First-principles data

PtCu4Ga [P-3m1], (10-10) surface, 10.8 Å film by AM05 => density of states within about 0.2 eV of the Fermi level 0.343 states/eV per atom